- V2NbC2 (C2/c): r2SCAN ⟨dNN⟩ (V site, 4-fold coordination) 2.049 angstrom